{"formula": "gas-phase reaction ZnCl(NHMe) → ZnHCl + HN=CH2", "xc": "transition-state theory on r2SCAN-D4//PBE0-D3(BJ)", "remark": "not checked against measurements", "log10(k∞/s⁻¹) at 200 °C": -6.5, "log10(k∞/s⁻¹) at 300 °C": -3.1, "log10(k∞/s⁻¹) at 400 °C": -0.7}
{"formula": "gas-phase reaction Be(NEt2)2 → BeH(NEt2) + EtN=CHMe", "xc": "transition-state theory on r2SCAN-D4//PBE0-D3(BJ)", "remark": "not checked against measurements; the saddle lies below the separated products", "log10(k∞/s⁻¹) at 200 °C": -4.0, "log10(k∞/s⁻¹) at 300 °C": -1.0, "log10(k∞/s⁻¹) at 400 °C": 1.1}
{"formula": "the gas-phase reaction Ta(O)Et3 → Ta(O)HEt2 + C2H4", "xc": "transition-state theory on PBE0-D3(BJ)//ωB97M-V", "remark": "not checked against measurements; the saddle lies below the separated products", "log10(k∞/s⁻¹) at 200 °C": -3.2, "log10(k∞/s⁻¹) at 300 °C": -0.6, "log10(k∞/s⁻¹) at 400 °C": 1.3}
{"formula": "gas-phase reaction Se(NEt2)2 → SeH(NEt2) + EtN=CHMe", "xc": "transition-state theory on ωB97M-V//PBE0-D3(BJ)", "remark": "not checked against measurements; unsure, as CCSD(T) disagrees", "log10(k∞/s⁻¹) at 200 °C": -11.0, "log10(k∞/s⁻¹) at 300 °C": -6.7, "log10(k∞/s⁻¹) at 400 °C": -3.7}
{"formula": "gas-phase reaction Zr(NiPr2)(OMe)3 → Zr(NHiPr)(OMe)3 + propene", "xc": "transition-state theory on CCSD(T)//PBE0-D3(BJ)", "remark": "not checked against measurements", "log10(k∞/s⁻¹) at 200 °C": -17.9, "log10(k∞/s⁻¹) at 300 °C": -12.5, "log10(k∞/s⁻¹) at 400 °C": -8.7}
{"formula": "the gas-phase reaction Si(OMe)4 → SiH(OMe)3 + HCHO", "xc": "transition-state theory on ωB97M(2)//PBE0-D3(BJ)", "remark": "not checked against measurements", "log10(k∞/s⁻¹) at 200 °C": -23.1, "log10(k∞/s⁻¹) at 300 °C": -16.8, "log10(k∞/s⁻¹) at 400 °C": -12.2}
{"formula": "gas-phase reaction Zr(NHtBu)(NMe2)3 → Zr(NH2)(NMe2)3 + Me2C=CH2", "xc": "transition-state theory on PBE0-D3(BJ)", "remark": "not checked against measurements", "log10(k∞/s⁻¹) at 200 °C": -17.3, "log10(k∞/s⁻¹) at 300 °C": -12.0, "log10(k∞/s⁻¹) at 400 °C": -8.2}
{"formula": "gas-phase reaction RuHI2 → RuI + HI", "xc": "transition-state theory on PBE0-D3(BJ)", "remark": "not checked against measurements; the saddle lies below the separated products; spin-orbit coupling is treated only roughly", "log10(k∞/s⁻¹) at 200 °C": -7.5, "log10(k∞/s⁻¹) at 300 °C": -3.4, "log10(k∞/s⁻¹) at 400 °C": -0.4}
{"formula": "the gas-phase reaction SeH(nPr) → SeH2 + propene", "xc": "transition-state theory on ωB97M-V//PBE0-D3(BJ)", "remark": "not checked against measurements", "log10(k∞/s⁻¹) at 200 °C": -16.9, "log10(k∞/s⁻¹) at 300 °C": -11.5, "log10(k∞/s⁻¹) at 400 °C": -7.7}
{"formula": "gas-phase reaction GeMe3(iPr) → GeHMe3 + propene", "xc": "transition-state theory on CCSD(T)//PBE0-D3(BJ)", "remark": "not checked against measurements", "log10(k∞/s⁻¹) at 200 °C": -31.1, "log10(k∞/s⁻¹) at 300 °C": -23.3, "log10(k∞/s⁻¹) at 400 °C": -17.8}
{"formula": "gas-phase reaction Si(NHtBu)4 → Si(NH2)(NHtBu)3 + Me2C=CH2", "xc": "transition-state theory on r2SCAN-D4//PBE0-D3(BJ)", "remark": "not checked against measurements", "log10(k∞/s⁻¹) at 200 °C": -16.7, "log10(k∞/s⁻¹) at 300 °C": -11.5, "log10(k∞/s⁻¹) at 400 °C": -7.8}
{"formula": "the gas-phase reaction SiH3(NEt2) → SiH(NEt2) + H2", "xc": "transition-state theory on r2SCAN-D4//PBE0-D3(BJ)", "remark": "not checked against measurements", "log10(k∞/s⁻¹) at 200 °C": -12.9, "log10(k∞/s⁻¹) at 300 °C": -8.3, "log10(k∞/s⁻¹) at 400 °C": -5.0}
{"formula": "gas-phase reaction Ti(NMe2)3(OEt) → TiH(NMe2)3 + MeCHO", "xc": "transition-state theory on r2SCAN-D4//PBE0-D3(BJ)", "remark": "not checked against measurements; the saddle lies below the separated products", "log10(k∞/s⁻¹) at 200 °C": -11.9, "log10(k∞/s⁻¹) at 300 °C": -7.5, "log10(k∞/s⁻¹) at 400 °C": -4.4}
{"formula": "gas-phase reaction BMe2(NiPr2) → BMe2(NHiPr) + propene", "xc": "transition-state theory on r2SCAN-D4//PBE0-D3(BJ)", "remark": "not checked against measurements", "log10(k∞/s⁻¹) at 200 °C": -20.1, "log10(k∞/s⁻¹) at 300 °C": -14.1, "log10(k∞/s⁻¹) at 400 °C": -9.8}
{"formula": "gas-phase reaction SiH2(NMe2)2 → SiH(NMe2) + HNMe2", "xc": "transition-state theory on PBE0-D3(BJ)", "remark": "not checked against measurements", "log10(k∞/s⁻¹) at 200 °C": -16.5, "log10(k∞/s⁻¹) at 300 °C": -11.2, "log10(k∞/s⁻¹) at 400 °C": -7.5}
{"formula": "gas-phase reaction SnH3(SH) → SnH2 + H2S", "xc": "transition-state theory on CCSD(T)//PBE0-D3(BJ)", "remark": "not checked against measurements", "log10(k∞/s⁻¹) at 200 °C": -6.8, "log10(k∞/s⁻¹) at 300 °C": -3.2, "log10(k∞/s⁻¹) at 400 °C": -0.7}
{"formula": "gas-phase reaction Si(NHEt)(OMe)3 → Si(NH2)(OMe)3 + C2H4", "xc": "transition-state theory on CCSD(T)//PBE0-D3(BJ)", "remark": "not checked against measurements", "log10(k∞/s⁻¹) at 200 °C": -20.3, "log10(k∞/s⁻¹) at 300 °C": -14.4, "log10(k∞/s⁻¹) at 400 °C": -10.3}
{"formula": "gas-phase reaction PH2(OEt) → PH2(OH) + C2H4", "xc": "transition-state theory on r2SCAN-D4//PBE0-D3(BJ)", "remark": "not checked against measurements", "log10(k∞/s⁻¹) at 200 °C": -12.3, "log10(k∞/s⁻¹) at 300 °C": -7.7, "log10(k∞/s⁻¹) at 400 °C": -4.4}
{"formula": "gas-phase reaction RuHBr2 → RuBr + HBr", "xc": "transition-state theory on PBE0-D3(BJ)", "remark": "not checked against measurements; the saddle lies below the separated products; spin-orbit coupling is treated only roughly", "log10(k∞/s⁻¹) at 200 °C": -7.4, "log10(k∞/s⁻¹) at 300 °C": -3.3, "log10(k∞/s⁻¹) at 400 °C": -0.4}
{"formula": "gas-phase reaction In(iPr)Cl2 → InHCl2 + propene", "xc": "transition-state theory on ωB97M-V//PBE0-D3(BJ)", "remark": "not checked against measurements", "log10(k∞/s⁻¹) at 200 °C": -9.9, "log10(k∞/s⁻¹) at 300 °C": -5.9, "log10(k∞/s⁻¹) at 400 °C": -3.0}
{"formula": "gas-phase reaction GeH4 → GeH2 + H2", "xc": "transition-state theory on CCSD(T)//PBE0-D3(BJ)", "remark": "not checked against measurements", "log10(k∞/s⁻¹) at 200 °C": -8.5, "log10(k∞/s⁻¹) at 300 °C": -4.5, "log10(k∞/s⁻¹) at 400 °C": -1.6}
{"formula": "gas-phase reaction GaCl2(NHiPr) → GaHCl2 + HN=CMe2", "xc": "transition-state theory on CCSD(T)//PBE0-D3(BJ)", "remark": "not checked against measurements", "log10(k∞/s⁻¹) at 200 °C": -3.9, "log10(k∞/s⁻¹) at 300 °C": -0.9, "log10(k∞/s⁻¹) at 400 °C": 1.2}
{"formula": "gas-phase reaction ZnH(hmds) → Zn + SiMe3(NHSiMe3)", "case": "hmds: bis(trimethylsilyl)amido", "xc": "transition-state theory on r2SCAN-D4//PBE0-D3(BJ)", "remark": "not checked against measurements", "log10(k∞/s⁻¹) at 200 °C": -16.3, "log10(k∞/s⁻¹) at 300 °C": -11.1, "log10(k∞/s⁻¹) at 400 °C": -7.4}
{"formula": "gas-phase reaction PH2(OEt) → PH3 + MeCHO", "xc": "transition-state theory on r2SCAN-D4//PBE0-D3(BJ)", "remark": "not checked against measurements", "log10(k∞/s⁻¹) at 200 °C": -20.6, "log10(k∞/s⁻¹) at 300 °C": -14.6, "log10(k∞/s⁻¹) at 400 °C": -10.4}